DFT results

Task: estimate the PBEsol on HSE06 geometries result for a complex of substitutional La on the Hf site and substitutional Ta on the Hf site (La_Hf–Ta_Hf) in o-hafnium oxide in Pca2₁, orthorhombic (charge -3, spin 1/2, about C1 symmetry, nucleus: O with 1 Ta at 2.05 Å, 2 Hf at 2.07 Å and 1 La at 2.57 Å, 2.05 Å from the atom with the most spin) (remark: the electron may be partly the host's own).
Answer: ¹⁷O hyperfine coupling (A_xx + A_yy + A_zz)/3 1.22 MHz, anisotropic ¹⁷O hyperfine coupling constant b (A∥ = a + 2b) -4.31 MHz and Voronoi spin population of the atom 0.050 electrons

Task: estimate the r2SCAN on HSE06 geometries result for substitutional Be on the Al site (Be_Al) in alpha-alumina in R-3c, rhombohedral (charge +1, spin 1, about C1 symmetry, nucleus: O with 4 Al at 1.87 to 2.03 Å, 2.48 Å from the atom with the most spin) (remark: in a test radical the isotropic part was over 25% off the all-electron value).
Answer: ¹⁷O hyperfine coupling (A_xx + A_yy + A_zz)/3 -11.5 MHz and anisotropic ¹⁷O hyperfine coupling constant b (A∥ = a + 2b) -12.2 MHz